Computed values

When trigonal Pt2In3 [P-3m1] (DFT-r2SCAN optimised crystal structure) is calculated with r²SCAN + Boltzmann transport with a constant mean free path (remark: this method missed its lab check), the effective carrier density derived from the magnitude of the averaged Hall coefficient at 295 K is 1.33 ×10²² cm⁻³ and the Hall mobility at 295 K divided by the mean free path in nm is 2.54 cm²/(V s). When the intermediate in the aqueous cleavage of the Si-Cl bond of SiCl2(OH)-Cl by HF2⁻ (3 further explicit waters, etchant at 1 mol/L, associative path; at this point: adduct) is calculated with ωB97M-V/SMD//B3LYP-D4, the Wiberg bond index of the Si–Cl bond to the leaving group is 0.54, the intrinsic atomic orbital (IAO) charge on the Si center is 1.53 e, the IAO atomic charge on the departing Cl atom is -0.54 e and the new-bond Si–F Wiberg index is 0.59. When the reaction HfCpCl3 → Hf(C5H5)Cl2* + Cl* (HfCpCl3 = trichloro(cyclopentadienyl)hafnium) on amorphous MoO3 with 4.1 OH/nm² (model of the native oxide on Mo) (lateral cell area: 1.46 nm²) is calculated with rev-vdW-DF2//r²SCAN+rVV10 (remark: not checked against measurements; one patch of a glass that a learned potential made), the ΔE_rxn (separated reactants → adsorbed products) is -0.87 eV. We ran r²SCAN+rVV10 on Ga0.75Sc0.25N (wurtzite), La content 16.7% of cation sites (cell and ions relaxed to zero stress, one Ga28Sc12La8N48 SQS cell, single ferroelectric domain) (remark: this method missed its lab check) and found that its piezo coefficient d33 is 15.7 pm/V, its piezo coefficient d31 is -7.2 pm/V, its piezo coefficient d15 is -8.9 pm/V and its film piezoelectric modulus d33,f under substrate clamping, along c is 8.10 pm/V.